DFT results

MACE-MPA-0 (machine-learned potential) gives MnOsSi4 [P4/mmm] (remark: without LO-TO splitting) a highest optical phonon frequency at Γ of 462 1/cm.